Calculated properties

Compound, Symmetry, System, Functional, Remark, Result
"fluorinated bixbyite In2O3(111), with 3.4 F per nm²", -, "reaction In(OH)2* + F* + H2O(g) → In(OH)3* + HF(g) at a top In atom (originally bonded to 3 O and 3 F), 1.78 nm² cell", HSE06-D3(BJ)//r2SCAN+rVV10, not checked against measurements, reaction energy of the ligand's uptake 0.21 eV
monoclinic ZrO2, -, "substitutional iridium impurity at the zirconium site, net spin 1 μB at charge -2 and 0 μB at charge -3", HSE06 hybrid DFT, one charge is never the lowest (negative U); such energies were too low in their lab check, vertical emission energy if radiative (electron capture at charge -2) 0.48 eV; vertical photoionization energy (electron release from charge -3) 2.23 eV
reaction Mo((CH3)3CN)2Cl2* → Mo((CH3)3CN)Cl2* + (CH3)3CN* on Mo(110) precovered with 3.4 C2H5 per nm², -, 1.75 nm² cell, rev-vdW-DF2, -, Mo-N distance in the transition state (breaking bond) 2.98 Å; magnitude of the transition state's imaginary frequency (rigid slab) 45 cm-1; net Bader charge on the adsorbate in the transition state -2.36 e; zero-point correction to the forward barrier -0.01 eV
interstitial O in amorphous Ga-Zn-O with an Ga/Zn atomic ratio of 1/5, -, "at a site where it rests at charge 0 as a peroxide ion, with O bonded to Zn at 2.02 Å, Zn at 2.03 Å, Zn at 2.10 Å, and O bonded to Zn at 1.96 Å, Zn at 2.16 Å, Fermi level at the conduction band minimum, against ½O2", DD-PBE0, "a learned potential made the glass; not checked against measurements, and a related check on crystals missed; one site in one model", formation energy (charge 0) 0.80 eV
interstitial H atom close to the interface between SiO2 and 4H-SiC(11-20), -, "2.2 Å into the amorphous SiO2 from interface 1, bonded to 1 O at charge +1, bonded to 1 O at charge -1", HSE06 hybrid DFT, "one site in one model; includes a wider rearrangement of the stack; the defect moves or rebonds away from this site; the H stays a proton, with its electrons on the stack's own atoms; its depth differs with its charge; this method missed its lab check; includes rebonding", mass-weighted displacement ΔQ between the charge states (+1/-1) 10.7 amu^½ Å
4H-SiC, -, "substitutional vanadium impurity at the silicon site, 4H polytype, charge 0, spin 1/2, on the quasi-cubic site of Si, about Cs symmetry, nucleus: Si with 4 C at 1.87 to 1.90 Å, 3.07 Å from the atom with the most spin, mean of 2 alike", DD-PBE0 on HSE06 geometries, -, net spin on the atom (in its Voronoi cell) 0.007 electrons
boron diffusion along the CSL heterointerface of Rh(111) and β-phase Si3N4(0001), -, "matched at 25:3 surface cells, rotated by 30°, Si3N4 strained by 2% and 2%", r2SCAN meta-GGA, this method missed its lab check; an idealized interface, migration barrier of the interstitial B (along [-101]) 1.40 eV; migration barrier of the interstitial B (along [1-21]) 1.40 eV
antipolar Pbca Hf0.5Zr0.5O2 (001) slab in vacuum (6 cation layers), -, "indexed on a 10.0 × 5.2 × 5.1 Å cell, Hf and Zr in alternate planes, bare, doped with 2 Gd for Hf and 1 O vacancy per 53 Å² cell, dopants in the second cation layer", r2SCAN+rVV10, not checked against measurements; includes a lasting rearrangement of the host, mean change on doping in the bond vectors of cation layer 1 (counted from the face near the dopants) 0.94 Å; mean change on doping in the bond vectors of cation layer 2 (counted from the face near the dopants) 0.91 Å; mean change on doping in the bond vectors of cation layer 3 (counted from the face near the dopants) 0.37 Å; mean change on doping in the bond vectors of cation layer 4 (counted from the face near the dopants) 0.05 Å; mean change on doping in the bond vectors of cation layer 5 (counted from the face near the dopants) 0.02 Å; mean change on doping in the bond vectors of cation layer 6 (counted from the face near the dopants) 0.01 Å
cubic Y2O3, Ia-3, "Si on Y's site next to a vacancy of O, charge +2, C1 symmetry, local vibrational mode: the 3rd highest of 4, mainly a stretch of O-Si", PBEsol at r2SCAN's lattice, "its lab check passed, but had no case like this", harmonic wavenumber 732 cm-1
a shorted capacitor of tetragonal (P4mm) PbTiO3 (001) between Pt(001) electrodes, -, "17 cation planes thick, ending in PbO, fcc Pt strained to fit the film, abrupt single-domain model, with Ba in place of all the outermost cations at its top interface, at the bottom electrode", TASK on r2SCAN+rVV10 geometries, "the same calculation in r2SCAN+rVV10 missed its lab check; carriers spilled into the film in r2SCAN+rVV10, so barriers and fields reflect a pinned band edge, not the interface; includes any change in the interface's bonding", change in the electron barrier on polarization switching (pointing away from the electrode minus toward it) 0.29 eV
"indium zinc oxide (amorphous, 1 In per 2 Zn)", -, "O atom (bonded to 2 In and 2 Zn; 3.35 Å from the defect) at an O vacancy holding one H (charge -1; as H on metal; the missing O was bonded to 3 In and 2 Zn; nearest metals In at 1.8 Å, Zn at 2.1 Å, In at 2.3 Å, In at 2.8 Å and Zn at 2.9 Å)", HSE06 on r2SCAN geometries, "such values missed their lab check; a learned potential made the glass; it may ionize in a larger cell; metals trap two of the electrons, and in HSE06 such forms are almost never as stable as charge +1; the sign means little, as η is near 1", quadrupole coupling C_Q of ¹⁷O -1.39 MHz
amorphous HfO2 on monolayer WS2, -, O atom (bonded to 2 Hf at 1.96 Å with an angle of 138°; 3.0 Å from the defect's centre; 1.7 Å into the amorphous HfO2 from the interface) at an O dangling bond (backed by one Hf) with F in place of the O (charge 0; 1.5 Å into the amorphous HfO2 from the interface) in a stack, PBEsol ΔSCF on HSE06+D3(BJ) geometries, atoms' shifts narrowly missed their lab check; one small model of the interface, core-level O 1s binding-energy shift (relative to the mean line inside the amorphous HfO2 without the defect) -0.67 eV; initial-state part of the O 1s shift (relative to the mean line inside the amorphous HfO2 without the defect) -0.56 eV; final-state (screening) part of the O 1s shift (relative to the mean line inside the amorphous HfO2 without the defect) -0.11 eV
bare (0001)-oriented β-Si3N4 surface, -, "F atom (bonded to C, and to Si of the surface) of intact adsorbed hexafluorobutadiene, coverage 0.67 per nm²", PBEsol ΔSCF on r2SCAN+rVV10 geometries, "not checked against measurements; the surface is metastable, as it has a lower form; at best metastable, as a reacted form is lower; less sure, as electrons probably drifted into a level that the hole pulls down", "core-level F 1s binding-energy shift (relative to F bonded to C in gaseous C4F6, 1.35 Å from its heavy neighbour) 1.56 eV"
"BPSG (Si28B6P4O75 model, Si:B:P = 14:3:2)", -, "reaction Si-O + HBr → Si-Br + H-O of one molecule with one Si-O bond, mean over 3 typical bonds", PBE0-D3(BJ) on r2SCAN+rVV10 geometries, the same calculation in r2SCAN+rVV10 missed its lab check on reaction energies; the glass is a bond-switching model; at some sites the attacked bond doesn't fully break, "reaction energy (from the free gas and the empty glass, negative if favourable) 1.10 eV"
aqueous cleavage of the Ge-Ge bond of GeH3-GeH3 (a cluster model of germanium) by HF2⁻ with NH4⁺, -, "3 further explicit waters, etchant at 1 mol/L, its parts already together, direct path with no adduct", ωB97M-V/SMD//B3LYP-D4, this method missed its lab check; the change with temperature is unreliable; ωB97M-V's barriers for Ge and SiGe are far above those from measured etch rates, "Gibbs energy barrier at 80 °C (largest rise from the reactants or any minimum reached first) 153.8 kJ/mol; log10 of the Eyring rate per bond in s⁻¹ (80 °C, 1 mol/L of preassociated etchant) -9.9"
(101) surface of α-cristobalite SiO2 with 4.9 Q³ silanols/nm², -, "band of the Si-O stretch of OH bonded to Si (mixed with the bend of OH bonded to Si; motion of the slab's own bonds; 6 modes per cell) at the reacting site before the step O-H* + SiMe3(NMe2) → O-SiMe3* + HNMe2, 1.6 nm² cell", HSE06-D3(BJ), -, mean length of the stretching bonds 1.627 Å
Zn4SeS3, P-43m, "H on Se's site, an ordered alloy", DD-RSH-CAM, -, "distance from the H atom to its nearest neighbour, Zn (charge +1) 1.81 Å; displacement of the H atom from the lattice site (charge +1) 0.62 Å; distance from the H atom to its nearest neighbour, Zn (charge -1) 1.69 Å; displacement of the H atom from the lattice site (charge -1) 1.21 Å"
monolayer Cl-terminated Ge(111) (one Cl per top Ge atom) after uptake of a further 6.4 Cl atoms per nm², -, 1.25 nm² cell, r2SCAN+rVV10, "a rebuilt layer, which a real surface needn't reach; this method missed its lab check on level shifts", highest occupied level of the slab's upper half (relative to vacuum) -6.40 eV; lowest unoccupied level of the slab's upper half (relative to vacuum) -5.52 eV
amorphous In-Ga-Zn oxide (In:Ga:Zn = 1:3:6), -, "O atom (bonded to 1 Ga and 2 Zn at 1.85 to 1.92 Å) (the higher in coupling of 2 such), defect-free, quenched sample 6", HSE06 on r2SCAN geometries, such values missed their lab check; a learned potential made the glass, quadrupole coupling C_Q of ¹⁷O 5.68 MHz
reaction Ir(MeCp)(chd)* → Ir(chd)* + (MeCp)* on Ir(211) precovered with 7.7 CO per nm², -, "1.82 nm² cell, chd: 1,3-cyclohexadiene", RPBE//rev-vdW-DF2, it binds differently on the clean surface, "energy of the transition state less that on the clean surface, both relative to the gas 4.88 eV"
amorphous indium gallium zinc oxide with an atomic ratio of In:Ga:Zn = 1:2:1, -, "Ga atom (bonded to 4 O; 3.53 Å from the defect) at an O vacancy holding one H (charge -1; as H on metal; the missing O was bonded to 2 In and 1 Ga; nearest metals Zn at 1.6 Å, Ga at 1.7 Å, In at 2.3 Å, In at 2.5 Å and In at 3.7 Å)", HSE06 on r2SCAN geometries, "such values missed their lab check; a learned potential made the glass; metals trap two of the electrons, and in HSE06 such forms are almost never as stable as charge +1", quadrupole coupling C_Q of ⁷¹Ga 12.2 MHz
HfF4(100) with one added HfF4 unit, -, "added Hf atom (originally bonded to 6 F) carrying 1 NMe2 (the surface has 1 F fewer), 1.52 nm² cell", r2SCAN+rVV10, -, Bader charge of the Hf atom 2.74 e; total Bader charge of the ligands -0.43 e; outward displacement of the Hf atom 0.04 Å; length of the Hf atom's shortest bond to the surface 2.08 Å; number of the Hf atom's remaining bonds to the surface 4
Si(001)–SiO2 interface model 3, -, "O atom (bonded to 2 Si at 1.61 Å with an angle of 140°; 3.6 Å from the defect's centre; 3.0 Å into the amorphous SiO2 from the interface) at a Si dangling bond (backed by three Si, a centre of the Pb family) with added SH (charge 0; 0.3 Å into the amorphous SiO2 from the interface) in a stack", HSE06 ΔSCF, atoms' shifts narrowly missed their lab check; one small model of the interface, core-level O 1s binding-energy shift (relative to the mean line inside the amorphous SiO2 without the defect) -0.35 eV
cubic RuAl, #221, "vacancy-mediated rhodium diffusion, on Al's site, paired with a vacancy of Al", r2SCAN meta-GGA, "not checked against measurements; a lower, disordered structure isn't counted; the vacancy wasn't relaxed in its final electronic state; in the lowest pair an atom of Ru has filled the Al vacancy and left its own site empty", solute-vacancy binding energy (positive if they attract) 0.75 eV
cubic GaAl3P4, #215, "substitutional gold impurity at the gallium site, an ordered alloy, with the pure elements as reservoirs", rev-vdW-DF2 with HSE06 band edges, not checked against measurements, formation energy with Fermi level in mid gap 2.41 eV; most stable charge with Fermi level in mid gap -1 e
bare C54-TiSi2(001), -, "recoil ejection of Ti from the surface, kick along the outward normal to the Ti atom, which has 2 Ti-Ti and 8 Ti-Si bonds to the surface and lies 0.07 Å below the highest atom, 1.57 nm² cell at 0 K, one trajectory after a recoil of 7.239 eV", r2SCAN molecular dynamics, -, magnetic moment within the Ti's atomic spheres (at 9.79 fs) 0.00 μB; magnetic moment within the Ti's atomic spheres (at 20.92 fs) 1.46 μB; magnetic moment within the Ti's atomic spheres (at 33.46 fs) 1.85 μB; magnetic moment within the Ti's atomic spheres (at 45.49 fs) 2.07 μB; magnetic moment within the Ti's atomic spheres (at 62.5 fs) 2.22 μB; magnetic moment within the Ti's atomic spheres (at 79.49 fs) 2.30 μB
amorphous indium gallium zinc oxide with an atomic ratio of In:Ga:Zn = 2:3:1, -, "O atom (bonded to 1 In and 2 Ga; 3.40 Å from the defect) at interstitial H (charge -1; as H on metal; nearest metals Ga at 1.7 Å, Zn at 1.8 Å, Ga at 2.7 Å, Ga at 3.1 Å and In at 3.2 Å)", r2SCAN meta-GGA, such values missed their lab check; a learned potential made the glass; usually not the lowest form at this charge, quadrupole coupling C_Q of ¹⁷O 5.88 MHz; field-gradient asymmetry η 0.45
a single Cu adatom at an A step (with a square microfacet) of Ti(0001), -, -, RPBE, -, energy at the step's foot relative to the terrace -0.452 eV
"Hf0.5Zr0.5O2 (polar orthorhombic, No. 29) doped with Al on 6.25% of cation sites and Cl on 3.12% of anion sites", -, "stress-free, one quasi-random Hf15Zr15Al2O62Cl2 cell, lowest unconstrained path found for polarization reversal in 32 formula units", r2SCAN+rVV10, -, volume per cation site (at the transition state) 34.26 Å³; calculated band gap (at the transition state) 4.60 eV
InF3(01-12), -, "reaction In* + F* + iPrOH(g) → In(OiPr)* + HF(g) at a top In atom (originally bonded to 6 F), 1.17 nm² cell", r2SCAN+rVV10, not checked against measurements, reaction energy of the ligand's uptake -0.08 eV
"Si(100)-(2×1), with one F on each dimer atom", -, "N atom (bonded to 2 C and Ti; one of 3 alike) of intact adsorbed Ti(NMe2)4, coverage 0.85 per nm²", r2SCAN ΔSCF on r2SCAN+rVV10 geometries, "not checked against measurements; partly dissociated, with a bond stretched by over 18%; at best metastable, as a reacted form is lower", core-level N 1s binding-energy shift (relative to N bonded to 2 C and Ti in gaseous Ti(NMe2)4) 1.13 eV; initial-state part of the N 1s shift (relative to N bonded to 2 C and Ti in gaseous Ti(NMe2)4) 2.17 eV; final-state (screening) part of the N 1s shift (relative to N bonded to 2 C and Ti in gaseous Ti(NMe2)4) -1.04 eV
wurtzite BeO, #186, "vacancy-lithium pair (V_Be–Li_Be), in its lowest form at each charge", r2SCAN meta-GGA, the pair may not be bound; not checked against measurements, "lowest principal value of the elastic dipole (positive if it expands the crystal) (charge -2, Fermi level at the valence band top) -2.8 eV; middle principal value of the elastic dipole (positive if it expands the crystal) (charge -2, Fermi level at the valence band top) 19.6 eV; highest principal value of the elastic dipole (positive if it expands the crystal) (charge -2, Fermi level at the valence band top) 19.9 eV"